Computed values

* NiCu2Al [P4/mmm]: optB86b-vdW density of electronic states g(E) within roughly 0.2 eV on either side of the Fermi level 0.463 states/eV per atom, mean Fermi velocity ⟨v_F⟩ 5.693 10⁵ m/s
* MnSF [P3m1]: HSE (remark: not the ground state) calculated band gap 0.00 eV
* Ba2SrCa [P4mm]: AM05 E_f 0.00 eV per atom
* Li2InAlSe4 [I-4]: GGA-PBEsol ⟨ε_∞⟩ 5.607, polarization-averaged long-wavelength refractive index 2.368, birefringence (n_e − n_o) 0.072